We ran DFT (r2SCAN) on the (001) surface of ErZr2TaRu4 in #123 and found that its E_surf is 2.34 J m-2.
We ran r2SCAN+rVV10 on the (01-18) surface of Si6O9N2 in #167 and found that its E_surf is 1.69 J m-2.
We ran r2SCAN+rVV10 on the (20-21) surface of GaAlGeSiAs2 in #186 (remark: may be polar) and found that its E_surf is 1.16 J m-2.
We ran r2SCAN+rVV10 on the (11-1) surface of γ-S in #13 and found that its E_surf is 0.13 J m-2.
When the (111) surface of Ac2AgIn in #225 is calculated with r2SCAN+rVV10, the E_surf is 0.90 J m-2.
We ran r2SCAN+rVV10 on the (010) surface of PdSnSe in #29 and found that its E_surf is 0.73 J m-2.
We ran DFT (r2SCAN) on the (2-1-13) surface of Y6Sc7Te14 in #148 and found that its E_surf is 0.44 J m-2.
We ran DFT (r2SCAN) on the (110) surface of KCuMgSiS4 in #7 (same facet, different termination) and found that its E_surf is 0.34 J m-2.
We ran DFT (r2SCAN) on the (0001) surface of Y4P2S in #166 and found that its E_surf is 0.85 J m-2.
We ran DFT (r2SCAN) on the (101) surface of Ba2YAlO5 in P21/m and found that its E_surf is 0.95 J m-2.
When the (10-11) surface of Ca3Mg6SnGeSi3 in #173 is calculated with DFT (r2SCAN) (remark: may be polar), the E_surf is 0.99 J m-2.
We ran r2SCAN+rVV10 on the (101) surface of SiPF7 in #31 and found that its E_surf is 0.10 J m-2.
When the (111) surface of Sr2InSbO6 in P21/c is calculated with DFT (r2SCAN), the E_surf is 1.37 J m-2.
We ran DFT (r2SCAN) on the (001) surface of stannite Cu2ZnSnSe4 and found that its E_surf is 0.33 J m-2.
We ran DFT (r2SCAN) on the (001) surface of chalcopyrite MnGeP2 (remark: may be polar) and found that its E_surf is 1.19 J m-2.
When the (221) surface of Sc8Co7Rh in #221 is calculated with DFT (r2SCAN), the E_surf is 2.06 J m-2.
When the (11-20) surface of La4YbSi3O13 in #173 is calculated with DFT (r2SCAN), the E_surf is 1.37 J m-2.
We ran DFT-PBEsol on the (100) surface of MgPt2Be2 in #136 and found that its E_surf is 1.77 J m-2.
We ran DFT (r2SCAN) on the (10-11) surface of TiCoB in #189 (without spin polarization) and found that its E_surf is 3.35 J m-2.
We ran DFT (r2SCAN) on the (102) surface of NbV2Si in P42/mmc and found that its E_surf is 2.18 J m-2.
When the (110) surface of Li2O in #136 is calculated with DFT (r2SCAN), the E_surf is 0.76 J m-2.
When the (211) surface of Zr4O5N2 in #108 is calculated with DFT (r2SCAN), the E_surf is 1.74 J m-2.
When the (111) surface of GdYH2O2 in I-42d is calculated with DFT (r2SCAN), the E_surf is 1.02 J m-2.
When the (130) surface of ordered In0.8Ga0.2N in #82 is calculated with DFT (r2SCAN), the E_surf is 2.00 J m-2.
We ran r2SCAN+rVV10 on the (11-22) surface of BaSn2S2 in #164 and found that its E_surf is 0.55 J m-2.
We ran DFT (r2SCAN) on the (01-12) surface of K4Dy3BiSe8 in #166 and found that its E_surf is 0.36 J m-2.
When the (131) surface of YPdGeSi in Cmcm is calculated with r2SCAN+rVV10, the E_surf is 1.18 J m-2.
When the (201) surface of Ga8Sn2O15 in C2/c is calculated with DFT (r2SCAN), the E_surf is 0.15 J m-2.
We ran DFT (r2SCAN) on the (010) surface of KTlRe2O8 in #2 and found that its E_surf is 0.18 J m-2.
When the (121) surface of AgGaSi2As4 in I-4 is calculated with DFT (r2SCAN) (remark: may be polar), the E_surf is 0.67 J m-2.
We ran r2SCAN+U on the (10-11) surface of WO3 in #146 (remark: may be polar) and found that its E_surf is 0.63 J m-2.
We ran r2SCAN+rVV10 on the (100) surface of NbRhGe in #216 and found that its E_surf is 2.73 J m-2.